Calculations on LiBiHf2O6 (Fm-3m) with DFT-LDA (remark: doubtful) yield a harmonic average of the effective mass of holes over crystal directions of 1.652 mₑ.

Calculations on NbTaLi2O6 (R-3) (+4.5% biaxial strain parallel to (0001)) with GGA-PBEsol (remark: doubtful) yield a harmonic average of the effective mass of holes over crystal directions of 2.145 mₑ.

With GGA-PBEsol, we obtain for ordered Ga0.875Al0.125P (P-4m2) a harmonic average of the effective mass of holes over crystal directions of 0.225 mₑ.

Calculations on TiSi3O8 (Cmmm) (-1.6% biaxial strain parallel to (100)) with GGA-PBEsol yield a harmonic average of the effective mass of holes over crystal directions of 1.489 mₑ, a strain energy of 10.01 meV per atom and an average in-plane stress (σxx + σyy)/2 (tensile > 0) of -11.70 GPa.

Calculations on Al2GaP3 (P3m1) (-0.5% biaxial strain parallel to (11-20)) with GGA-PBEsol yield a harmonic average of the effective mass of holes over crystal directions of 0.286 mₑ, a strain energy of 0.609 meV per atom and an average in-plane stress (σxx + σyy)/2 (tensile > 0) of -0.897 GPa.

Calculations on ZrPbBa2O6 (P4/mmm) with r²SCAN (remark: doubtful) yield a harmonic average of the effective mass of holes over crystal directions of 1.242 mₑ.

Calculations on ZrHfCa2O6 (P4/mmm) with revPBE (remark: doubtful) yield a harmonic average of the effective mass of holes over crystal directions of 1.308 mₑ.

With PBE+D3(BJ), we obtain for Al2AsPO8 (P222) (-1.6% biaxial strain parallel to (100)) a harmonic average of the effective mass of holes over crystal directions of 4.517 mₑ, a strain energy of 3.200 meV per atom and an average in-plane stress (σxx + σyy)/2 (tensile > 0) of -1.865 GPa.

Calculations on cubic CaF2 (-0.5% biaxial strain parallel to (111)) with DFT-LDA yield a harmonic average of the effective mass of holes over crystal directions of 1.796 mₑ, a strain energy of 0.270 meV per atom and an average in-plane stress (σxx + σyy)/2 (tensile > 0) of -0.782 GPa.

Calculations on AuNaCs2Cl6 (I4/mmm) (+1.2% biaxial strain parallel to (110)) with GGA-PBE (remark: doubtful) yield a harmonic average of the effective mass of holes over crystal directions of 2.447 mₑ.

With WC, we obtain for LaAsIn2O6 (P-3m1) a harmonic average of the effective mass of holes over crystal directions of 2.232 mₑ.

With rev-vdW-DF2, we obtain for ordered GeS0.5Se0.5 (P21/m) (uniaxial strain ε = -2.4% along [100]) a harmonic average of the effective mass of holes over crystal directions of 0.497 mₑ, a strain energy of 1.021 meV per atom and a longitudinal stress in uniaxial tension (+) or compression (−) of -0.570 GPa.